First-principles data

| Compound | Symmetry | Theory | ΔHf [eV atom⁻¹] |
|---|---|---|---|
| SnGe7 | P-43m | GGA-PBE | 0.0 |